## GeSc₂SeTe₃ (space group R3m)
r2SCAN+rVV10 results
density of states within about 0.2 eV of the Fermi level: 0.131 states/eV per atom

## AsGaSc₂N₄ (space group Pm)
MACE-MPA-0 (machine-learned potential) results
bulk modulus: 78 GPa

## VRu₂IrO₈ (space group Cmm2)
revTPSS results
remark: doubtful: it includes the strain energy of another functional's geometry
energy of formation: -1.20 eV/atom

## Zr₆NiTe₂ (space group P-62m), +3.6% (0001) biaxial strain
GGA-PBEsol results
lattice constant a: 7.920 Å
lattice constant c: 3.546 Å
density: 7.423 g/cm³
mean distance to the nearest neighbour: 2.817 Å
shortest distance from Zr to its first shell of neighbours: 2.601 Å
longest distance from Zr to its first shell of neighbours: 3.322 Å

## IrCo₃GeSi₃ (space group R3)
GGA-PBEsol results
lattice constant a: 6.379 Å
lattice constant c: 7.915 Å
density: 9.394 g/cm³
mean distance to the nearest neighbour: 2.344 Å
shortest distance from Co to its first shell of neighbours: 2.332 Å
longest distance from Co to its first shell of neighbours: 2.819 Å

## TiYO3 (space group P3m1), at 10 GPa
GGA-PBE results
net moment: 0.20 μB/atom
lab value: TiYO3 (phase not stated) at ambient pressure: saturation moment per atom 0.168 μB (single crystal, 4.2 K)

## Fe₃CoMnNi (space group P4mm)
GGA-PBEsol results
remark: doubtful
volume: 10.5 Å³/atom

## zinc-blende ZnSe (space group F-43m)
DFT-LDA results
energy of formation: -0.67 eV/atom
lab value: formation enthalpy -163 kJ/mol (298 K)

## BaMgF2Cl2 (space group Cm)
GGA-PBE results
volume: 22.0 Å³/atom

## RhPt₂ (space group P-3m1)
r2SCAN+rVV10 results
density of states within about 0.2 eV of the Fermi level: 1.724 states/eV per atom
mean Fermi velocity: 3.859 10⁵ m/s

## Ta₂S₅ (space group I4/mmm), at 3 GPa
LAK results
remark: doubtful: it includes the strain energy of another functional's geometry
enthalpy relative to the Cmmm structure: 278.4 meV/atom

## ZrTe2 (space group Pa-3)
PBE+D3(BJ) results
bulk modulus: 69 GPa